| formula | case | functional | remark | result |
|---|---|---|---|---|
| bare Ru(0001) facet | reaction C5H5* + H* → CpH (ligand's removal by adsorbed hydrogen; following CpH → C5H5* + H*), surface supercell of 1.01 nm² | r2SCAN+rVV10 | not checked against measurements | reaction energy (to the separated products) 3.31 eV; reaction energy (to the adsorbed products, before desorption) 0.64 eV; desorption energy of the gaseous product 2.66 eV |
| the reaction MoO2I2* + B* → MoO2I* + BI* on Mo(321) | - | rev-vdW-DF2 | this method puts whole depositions too far uphill | reaction energy (each species adsorbed separately) 1.33 eV |